compound  symmetry  case  functional  Q_Bader(La), site nearest the fault plane [e]  nearest-neighbor distance of La on the site nearest the fault plane [angstrom]  lanthanum Bader net charge away from the fault (bulk-like site) [e]  La nearest-neighbour distance far from the fault plane [angstrom]  V_rel (far from the fault) [Å³]
Ir  Fm3̄m  La_Ir at the (111) intrinsic stacking fault  DFT-r2SCAN  1.27  2.812  1.27  2.798  12.6